Simulation summary

According to LAK on r2SCAN geometries, a Ga atom (bonded to 5 O at 1.86 to 1.98 Å) in amorphous InGaZnO4 generated with a cooling rate of 270 K/ps (quenched, defect-free, sample ID 5) (remark: such values missed their lab check; a learned potential made the glass) has a NQCC C_Q for Ga-71 of -11.1 MHz.